Crystal, Symmetry, System, Method, Remark, Substitution energy [eV]
Cs3KS2, P-4m2, "O substituting for S, 1 in 8", r2SCAN meta-GGA, -, 0.7
Ni3ZnSi2, P6/mmm, "Co substituting for Ni, 1 in 18", r2SCAN meta-GGA, -, 0.4
Ir2CoPt, P4mm, "Al on the Co site (AlCo), sublattice concentration 1/8", r2SCAN meta-GGA, doubtful: it includes the strain energy of another functional's geometry, -2.0
PtTe, R-3m, "Se on the Pt site (SePt), sublattice concentration 1/14", r2SCAN meta-GGA, doubtful: it includes the strain energy of another functional's geometry, 1.4
HfIr2Zn, Fm-3m, "Li substituting for Zn, 1 in 8", DFT (PBEsol), -, 0.2
Ta2CrB2, P4/mbm, "C on the B site (CB), sublattice concentration 1/12", r2SCAN meta-GGA, -, 1.2
MgPb4S5, C2/m, "Sb on the Pb site (SbPb) (site 1 of 2), sublattice concentration 1/12", PET-OMAD-S (machine-learned potential), -, 0.9
Ti3MoSi4, Pmmm, "Re on the Mo site (ReMo), sublattice concentration 1/4", DFT (PBEsol), -, 0.5
Ta4Mo3, R3m, "Nb on the Mo site (NbMo) (next to 1 Mo and 7 Ta), sublattice concentration 1/12", r2SCAN meta-GGA, -, 0.4
FeCo3Ga4, P4/mmm, "Si on the Ga site (SiGa) (next to 4 Co and 4 Fe), sublattice concentration 1/16", r2SCAN meta-GGA, doubtful, -0.2
Ta4W3, R-3m, "Hf on the Ta site (HfTa) (next to 4 Ta and 4 W), sublattice concentration 1/16", HSE06 hybrid DFT, -, 0.8
MgZn3S4, Cm, "Hg on the Zn site (HgZn) (site 1 of 3), sublattice concentration 1/12", DFT-LDA, doubtful: it includes the strain energy of another functional's geometry, 1.4
SrCaHgP2, Cmc21, "Y on the Sr site (YSr), sublattice concentration 1/6", HSE06 hybrid DFT, doubtful: it includes the strain energy of another functional's geometry, 0.7
SrTiPt2Al, I-4m2, "Ge on the Al site (GeAl), sublattice concentration 1/5", DFT-LDA, doubtful: it includes the strain energy of another functional's geometry, 0.3
Ba2Ca2As2O, I4/mmm, "S on the As site (SAs), sublattice concentration 1/10", HSE06 hybrid DFT, -, -0.6
Na2MnTeO6, R3, "N on the O site (NO) (3-fold site), sublattice concentration 1/24", r2SCAN meta-GGA, doubtful, 4.4
Cd2Zn3O5, R-3m, "In substituting for Cd, 1 in 8", r2SCAN meta-GGA, -, -0.1
chalcopyrite silver indium telluride, -, "Fe on the In site (FeIn), sublattice concentration 1/10", HSE06 hybrid DFT, -, 1.1
β-gallium(II) sulfide, P63/mmc, "Ge on the Ga site (GeGa), sublattice concentration 1/16", r²SCAN+D3(BJ), doubtful, 2.2
SrCd2As2, P-3m1, "Cu on the Cd site (CuCd), sublattice concentration 1/12", r2SCAN meta-GGA, doubtful, 1.1
Ca2PdZn4Si3, P-4m2, "Ag on the Zn site (AgZn) (site 1 of 3), sublattice concentration 1/12", r2SCAN meta-GGA, -, 0.3
Ca9Sn3O2, P-3m1, "Ga on the Sn site (GaSn) (site 2 of 2), sublattice concentration 1/6", PET-OMat-S+D3(BJ) (machine-learned potential), -, 1.3
zinc-blende gallium nitride, F-43m, "Zr on the Ga site (ZrGa), sublattice concentration 1/16", r2SCAN meta-GGA, doubtful, 0.0
RhNiCu6, P4/mmm, "Ag on the Cu site (AgCu) (next to 8 Cu and 4 Rh), sublattice concentration 1/24", HSE06 hybrid DFT, -, 0.6
Pb3Sn2S3Se2, Cm, "I substituting for Se (next to 6 Pb), 1 in 6", WC, doubtful: it includes the strain energy of another functional's geometry, 0.7
MoSi2-type Ti2Pd, I4/mmm, "W substituting for Ti, 1 in 18", MACE-MPA-0 (machine-learned potential), -, 1.1
ZrSn3S6Te2, Cm, "Cl substituting for S (site 2 of 4), 1 in 12", HSE06 hybrid DFT, -, -0.6
W2NCl8, P-1, "O on the N site (ON), sublattice concentration 1/4", r2SCAN meta-GGA, doubtful: it includes the strain energy of another functional's geometry, -2.0
Rh4SiP, R-3m, "S substituting for P, 1 in 4", DFT (PBEsol), doubtful, 1.1
Sr2MgAu3Al4, C222, "Pb on the Al site (PbAl) (site 1 of 3), sublattice concentration 1/12", WC, doubtful: it includes the strain energy of another functional's geometry, 1.0
TiNbAl2, P4/mmm, "Hf on the Nb site (HfNb), sublattice concentration 1/8", PET-MAD-S 1.6 (machine-learned potential), -, -0.1
Na2BaMgP2O8, P-3, "S on the O site (SO) (5-fold site), sublattice concentration 1/24", DFT-LDA, doubtful: it includes the strain energy of another functional's geometry, 3.7